{"compound": "HfO2", "system": "knocked-on oxygen atom, monoclinic baddeleyite structure, axes a < b < c, β = 99°, bonded to 3 Hf, 192-atom cell at 0 K, kicked along [0.79 -1 0.68], 33° from pointing at a bonded neighbour, on a line that passes 1.0 Å from the O atom 2.6 Å ahead, one trajectory after a recoil of 29.7 eV", "method": "r2SCAN molecular dynamics", "number of vacant Hf sites left": 0.00, "number of vacant O sites left": 1, "number of atoms left out of place (interstitial, shifted or on another element's site)": 2, "number of atoms that took a like atom's site": 1, "final distance of the struck atom from its site [Å]": 4.9}